First-principles data

| formula | symmetry | case | functional | calculated minimum direct energy gap [eV] |
|---|---|---|---|---|
| Pb$_2$Ti$_3$O$_8$(1 1 0) | No. 12 | film thickness 16.0 Å | r2SCAN+rVV10 | 2.433 |